Calculated properties

DFT-r2SCAN gives a Zn atom (bonded to 4 O; 3.33 Å from the defect) at an O vacancy holding one H (charge -1; as H on metal; the missing O was bonded to 2 In, 1 Ga and 1 Zn; nearest metals In at 1.6 Å, In at 2.0 Å, Zn at 2.2 Å, Ga at 3.3 Å and Ga at 3.4 Å) in non-crystalline InGaZnO4 (remark: such values missed their lab check; a learned potential made the glass; metals trap two of the electrons, and in HSE06 such forms are almost never as stable as charge +1) an electric quadrupole interaction constant C_Q(⁶⁷Zn) of 18.8 MHz and a quadrupolar asymmetry parameter ηQ of 0.20.